Simulation summary

compound; symmetry; case; functional; remark; result
TaAl₃; I4/mmm; (001) face, outer planes as cut: Al2/AlTa/Al2/AlTa at depths of 0.0/2.1/4.3/6.4 Å, axes: 3.8 × 3.8 × 8.6 Å; rev-vdW-DF2; not checked against measurements; "E_surf (at mid-range chemical potentials) 1.77 J/m2; E_surf (Al-poor limit) 1.97 J/m2; E_surf (Al-rich limit) 1.58 J/m2"
bare NiSi(010), in the setting Pnma, whose b is the shortest axis; -; "Sn atom (in Cl2Sn; bonded to 2 Cl, and to Si of the surface) of reacted SnCl4 (split into Cl2Sn (on Ni and Si) and 2 × Cl (on Si)), coverage 0.89 per nm²"; PBEsol ΔSCF on r2SCAN+rVV10 geometries; "its lab check passed, but had no case like this; the thin slab distorts; the surface is metastable, as it has a lower form; its calibration, in a metal, may not carry over; other products may be lower"; E_B(Sn 3d5/2) (E_F = 0, calibrated to one experimental line) 485.58 eV
wurtzite-structure AlN containing 16.7 at.% magnesium and 16.7 at.% silicon relative to total cations; -; (0001) film at -3% biaxial strain, one quasi-random Al32Mg8Si8N48 cell; DFT-PBEsol; the same calculation in r2SCAN+rVV10 missed its lab check; "ordinary component of the high-frequency dielectric tensor, E ⊥ c 4.54; optical dielectric constant along the c-axis 4.85"
aqueous cleavage of the Ge-H bond of GeH(GeH3)2-H (a cluster model of germanium) by OH⁻ with N(CH3)4⁺; -; 3 further explicit waters, etchant at 1 mol/L, its parts already together, direct path with no adduct; LC-ωPBE-D3(BJ)/SMD//B3LYP-D4; "this method missed its lab check; rough, as its top isn't a saddle; ωB97M-V's barriers for Ge and SiGe are far above those from measured etch rates"; "ΔG‡ at 25 °C (maximum rise in G from the reactants or any prior minimum) 114.6 kJ/mol; log10 k (Eyring, per bond, k in s⁻¹, 25 °C, 1 M preassociated etchant) -7.3"
initially bare AlN(10-10), after adsorbing 4.3 Cl per nm²; -; reaction HCl(g) → Cl(surface) + 1/2 H2(g), 0.93 nm² cell; HSE06//r2SCAN+rVV10; "not checked against measurements; a rebuilt layer, which a real surface needn't reach"; coverage-averaged reaction energy, 0 → this coverage -0.88 eV
beta-Si₃N₄; -; nitrogen-site vacancy, on the N site with 3 Si neighbours at a mean 1.74 Å, net spin 1 μB at charge -2 and 0 μB at charge -3; DFT-r2SCAN; this method missed its lab check; "(−2/−3) CTL above the VBM 4.81 eV; (−2/−3) CTL below the CBM 0.17 eV"
bare Si0.5Ge0.5(100), with buckled dimers (p(2×2)); -; one impact of a neutral 25 eV Ar atom, incident along the normal, aimed at a point 0.1 Å from the highest Si atom, on a line that passes 0.10 Å from Si 0.9 Å below the top and 1.97 Å from Ge 3.1 Å below the top, slab at 0 K, at the moment of the greatest force on the projectile; PBEsol on r2SCAN geometries; "not checked against measurements; one trajectory, not a mean"; potential energy V (zero for the slab at rest with the projectile far away) 11.96 eV
bare ruthenium(0001); -; (3-aminopropyl)triethoxysilane adsorbed, 1.01 nm² cell; r2SCAN+rVV10; crowded by its periodic images; adsorption energy for molecular (undissociated) adsorption, negative if favorable -2.63 eV
Ta3 cluster adsorbed on clean RuO₂(110); -; lowest form found, including any reaction with the surface; DFT-PBEsol; "an atom lies within the surface; it reacts with the surface, and a lower structure may well be missing; the slab's magnetism may be an artefact"; "minimum intra-cluster Ta-Ta bond length 3.01 angstrom; shortest adsorbate–O(surface) distance 1.81 angstrom; net atomic charge summed over the cluster, Bader method 7.33 e; cluster-projected net spin moment, Hirshfeld scheme 0.0 μB; energy to detach the cluster from the support with its shape held frozen (positive if bound) 30.74 eV"
diamond cubic Si; Fd-3m; Co on Si's site; DFT-r2SCAN; "this charge state isn't settled; may be far off, from a poor partition"; Bader charge of the Co atom in charge state -1 -0.72 e
cluster of 3 Ru atoms on pristine, unpassivated wurtzite ZnO(101̄0); -; lowest form found, unreacted with the surface; r2SCAN+rVV10; "this method missed its lab check; rests on an intact structure that is metastable against reacting with the surface; the flat form isn't level"; "−E_form per atom of the adsorbed cluster, relative to isolated adatoms (positive = stable) 1.48 eV; detachment energy of one atom to an isolated adatom 2.27 eV"
the aqueous cleavage of the Sc-O bond of Sc(OH)F(H2O)-OSc(OH)2(H2O) (a cluster model of Sc2O3) by HF; -; 3 further explicit waters, etchant at 1 mol/L, a path on which the metal first binds the new group; ωB97M-V/SMD//B3LYP-D4; "this method missed its lab check; the metal has fewer neighbors than in many solids, so may react far more easily than its film; the metal may hold too few waters; ωB97M-V's barriers on metals are below measured ones; forms with a further bridge, which can be much lower, were left out"; "ΔG‡ at 25 °C (maximum rise in G from the reactants or any prior minimum) 43.5 kJ/mol; lg(k/s⁻¹) per bond from Eyring theory at 25 °C and c(etchant) = 1 mol/L 5.2"
silicon–rubidium neutral-atom pair in isolation; -; lowest electronic state found, classical scattering by the repulsive part of the potential, by centre-of-mass energy; scalar-relativistic ωB97M-V; not checked against measurements; "MTCS at 100 eV 4.00 Å²; MTCS at 300 eV 2.22 Å²; MTCS at 1000 eV 1.06 Å²; MTCS at 3000 eV 0.490 Å²"
the gas-phase dissociation InH3(OH2) → InH3 + H2O; -; -; CCSD(T)//ωB97X-D3(BJ); not checked against measurements; bond dissociation energy at 0 K 0.43 eV
Rh(acac)(cod) adsorbed on Rh(111); -; acac: acetylacetonate, cod: 1,5-cyclooctadiene; detailed balance with unit sticking on optB88-vdW//rev-vdW-DF2; the same calculation in rev-vdW-DF2 missed its lab check on binding energies; "log10(k_des/s⁻¹) at 200 °C -9.2; log10(k_des/s⁻¹) at 300 °C -4.1; log10(k_des/s⁻¹) at 400 °C -0.5"
amorphous InGaZnO_x (In/Ga/Zn molar ratio 2/2/1); -; "O atom (of a hydroxyl; neighbours Ga at 1.89 Å (which has 4 O), Zn at 2.15 Å (5 O); H at 0.967 Å; 0.97 Å from the defect) at interstitial H (charge +1; as a hydroxyl; nearest metals Ga at 2.3 Å, Zn at 2.6 Å, Ga at 2.9 Å, In at 3.1 Å and Ga at 3.2 Å)"; r2SCAN with a full core hole; "such values missed their lab check; a learned potential made the glass; includes a lasting rearrangement of the glass"; "O K-edge absorption onset shift relative to the same atom without the defect 1.08 eV; defect-induced shift of the same atom's O K-edge absorption centroid 0.69 eV"
Ir; Fm3̄m; freestanding 1.09 nm thick membrane with (110) surface orientation, made, 8 atomic layers, with 9.5 Cl atoms/nm² adsorbed in an ordered layer on the top face; DFT-r2SCAN; "not checked against measurements; magnetic here, unlike the bulk, perhaps spuriously; the adsorbed atoms are so close that they probably repel and overlap"; E_ads per Cl atom (vs. ½ Cl₂, negative = exothermic, ZPE excluded) -1.64 eV
an adatom of Na on free-standing monolayer 1T-PtSe2; -; -; r2SCAN+rVV10; "depends on the cell's size; not checked against measurements"; uncharged-defect formation energy (μ_Na from bulk bcc Na) -0.66 eV
gas-phase reaction MoHBr3 → MoBr2 + HBr; -; -; PBE0-D3(BJ); not checked against measurements; "ΔH_rxn at 298 K 195.9 kJ/mol; ΔS_rxn at 298 K and 1 bar 151 J/(mol K)"
H₂O on clean NiAl(110); -; coverage 1.08 per nm², intact; vdW-DF2; the same calculation in r2SCAN+rVV10 missed its lab check; adsorption energy E_ads (negative = exothermic) -0.37 eV
substitutional Mg on one Si site 4.6 Å below the Si-terminated NiSi₂(111) surface; -; -; rev-vdW-DF2; -; "Mg height above the topmost atoms of the clean surface -4.59 angstrom; off-centre displacement of the magnesium atom 0.03 angstrom; shortest Mg–Ni distance 2.46 angstrom; shortest Mg–Si distance 2.70 angstrom; AIM atomic charge q_Mg 1.50 e; largest host-lattice atomic displacement u_max 0.15 angstrom"
gaseous TiCp(OH); -; name: (cyclopentadienyl)(hydroxo)titanium; ωB97M-V//ωB97X-D3(BJ); the singlet is spin-contaminated, so the true gap is probably about twice this; electronic energy difference (singlet minus triplet) 0.29 eV
amorphous In-Ga-Zn oxide (In:Ga:Zn = 4:2:3); -; "O atom (bonded to 2 In and 1 Ga; 3.29 Å from the defect) at interstitial H (charge -1; as a hydroxyl; nearest metals Zn at 2.4 Å, Zn at 2.4 Å, Ga at 2.5 Å, Zn at 2.6 Å and Ga at 2.8 Å)"; HSE06 on r2SCAN geometries; "such values missed their lab check; a learned potential made the glass; it may ionize in a larger cell; metals trap two of the electrons, and in HSE06 such forms are almost never as stable as charge +1"; ¹⁷O quadrupolar coupling constant C_Q 4.17 MHz
H-covered In0.5Ga0.5P(001)-2×2; -; "band of the symmetric P-H stretch of PH2 bonded to P (one mode per cell) at the reacting site after the step PH3(g) + H* → PH2* + H2(g) (at a surface P atom; with one H on each dimer), 1.3 nm² cell"; r2SCAN+rVV10; the product may have lower forms; "average bond length for the stretching mode 1.421 angstrom; k_∥ (Cartesian, interatomic, along the bond) 19.8 eV/Å²"
wurtzite-structure AlN containing 16.7 at.% beryllium and 16.7 at.% zirconium relative to total cations; -; stress-free, one quasi-random Al32Be8Zr8N48 cell, single domain; DFT-r2SCAN; the same calculation in r2SCAN+rVV10 missed its lab check; "piezoelectric coefficient d33 13.2 pm/V; piezoelectric coefficient d31 -4.9 pm/V; piezoelectric coefficient d15 -1.1 pm/V; effective piezoelectric coefficient d33,f of a clamped film along c 8.66 pm/V"
fluorinated bixbyite Y₂O₃(111) with a surface F density of 9.3 × 10¹⁴ cm⁻²; -; "surface F atom (bonded to 3 Y; 0.3 Å below the surface's top heavy atom; one of 15 alike)"; PBEsol ΔSCF on r2SCAN+rVV10 geometries; "its lab check passed, but had no case like this; one of several forms of this termination"; F 1s binding energy (referenced to the vacuum level, calibrated to one measured line) 689.68 eV
underdense amorphous InGaZnO₄ of density 5.53 g/cm³; -; O atom (neighbours In at 2.09 Å (which has 6 O), In at 2.09 Å (6 O), In at 2.16 Å (6 O)), defect-free, quenched sample 3; r2SCAN ΔSCF; "not checked against measurements; a learned potential made the glass"; O 1s binding energy relative to the average for oxygen in the defect-free film -0.68 eV
Cu₂O(100) with 5.6 bridging OH per 100 Å² (model for the native oxide on copper); -; "reaction Ru(dmpd)2 → C14H21Ru* + H* (by C-H scission; Ru(dmpd)2 = bis(2,4-dimethylpentadienyl)ruthenium), 1.43 nm² cell"; r2SCAN+rVV10; -; "d_TS(H–O) of the bond formed in the reaction 1.25 angstrom; d_TS(C–Cu) of the bond formed in the reaction 1.91 angstrom; C–H separation at the saddle point for the bond that breaks 1.42 angstrom; lower bound on the saddle-point imaginary frequency 1030 cm^-1"
SiO₂ on a Si(110) substrate; -; Si dangling bond (backed by three Si, a centre of the Pb family) with added H near the interface, 0.9 Å into the Si from interface 2; DFT-r2SCAN; "one site in one model; shallow levels aren't counted; a lower structure may be missing"; charge state of lowest formation energy over the whole Si band gap 0.00 e
gaseous Ti(allyl)Cl3; -; name: (allyl)trichlorotitanium; binary-encounter-Bethe (BEB) theory on Hartree-Fock orbitals with an ωB97M-V threshold; "not checked against measurements; Hartree-Fock's electronic state may differ from DFT's"; "peak total electron-impact ionisation cross-section 18.9 Å²; electron energy at the peak of the ionisation cross section 74 eV"
interstitial-type O defect near the boundary of non-crystalline HfO₂ on non-crystalline SiO₂; -; 1.8 Å into the amorphous HfO2 from interface 2, bonded to 4 Hf at charge +2, bonded to 2 Hf + 1 Si at charge -2; DFT-HSE06; "one site in one model; the defect moves or rebonds away from this site; this method missed its lab check"; isotropic hyperfine coupling constant A_iso of the 17O nucleus with the most spin density, charge state +1 -63.4 MHz
amorphous InGaZnO_x (In/Ga/Zn molar ratio 1/3/2); -; "Zn atom (neighbours O at 1.96, 1.96, 2.11 and 2.28 Å; nearest metal Zn at 2.74 Å; 1.66 Å from the defect) at an O vacancy (charge +1; the missing O was bonded to 1 In, 1 Ga and 1 Zn; nearest metals Zn at 1.7 Å, Ga at 1.9 Å, In at 2.6 Å, Ga at 3.0 Å and Ga at 3.0 Å)"; HSE06 on r2SCAN geometries; "not checked against measurements; a learned potential made the glass; the isotropic part lacks core polarization; this form is never the stable one in HSE06"; "zinc-67 isotropic hyperfine constant 146 MHz; zinc-67 principal hyperfine parameter A of smallest magnitude 139 MHz; ⁶⁷Zn hyperfine coupling A_yy (intermediate-magnitude principal value) 142 MHz; largest-magnitude principal value of the ⁶⁷Zn hyperfine tensor 157 MHz"